DFT results

[r²SCAN+rVV10] Al₂O₃ glass, one N2 molecule, at one cell's lowest site, centred 2.32 Å from the nearest atom of the undisturbed glass, closest contact N to Al 2.14 Å, at rest (remark: a learned potential made the glass; for the intact gas, which may also react with the glass): QTAIM charge of the molecule = -0.18 e, length of the intramolecular bond (r_intra) = 1.112 Å, largest single-atom displacement of the glass network = 0.33 Å, strain energy E_strain of the host glass = 0.35 eV
[r²SCAN+rVV10] low-density a-SiO₂, one HF molecule, at one cell's bottleneck, in a ring of 11 Si and 11 O atoms, centred 2.4 Å from the nearest atom of the undisturbed glass, closest contact H to O 1.67 Å, at the transition state (remark: the glass is a bond-switching model; one of the path's saddles is unconfirmed, so the barrier may be too low): QTAIM charge of the molecule = -0.03 e, length of the intramolecular bond (r_intra) = 0.948 Å, largest single-atom displacement of the glass network = 0.50 Å, strain energy E_strain of the host glass = 0.17 eV
[r²SCAN+rVV10] Si₄O₅N₂ glass, one CO2 molecule, at one cell's lowest site, centred 2.7 Å from the nearest atom of the undisturbed glass, closest contact C to O 2.74 Å, at rest (remark: a learned potential made the glass; for the intact gas, which may also react with the glass): QTAIM charge of the molecule = -0.03 e, longest intramolecular bond length = 1.174 Å, largest single-atom displacement of the glass network = 0.05 Å, strain energy E_strain of the host glass = 0.03 eV
[r²SCAN+rVV10] amorphous SiOCN with 11% H (modelled as Si40O40N18C10H14), one triplet O2 molecule, at one cell's lowest site, centred 2.95 Å from the nearest atom of the undisturbed glass, closest contact O to H 2.54 Å, at rest (remark: the glass is a bond-switching model; the search can miss sites where the gas takes an electron or reacts): QTAIM charge of the molecule = -0.03 e, retained fraction of the free molecule's spin moment, m/m_free = 0.99, length of the intramolecular bond (r_intra) = 1.225 Å, largest single-atom displacement of the glass network = 0.15 Å, strain energy E_strain of the host glass = 0.00 eV